DFT results

compound; space group; method; remark; highest-frequency Γ mode without LO–TO splitting [cm^-1]
BiGe₂SbTe₅; P3m1; rVV10; without LO-TO splitting; 156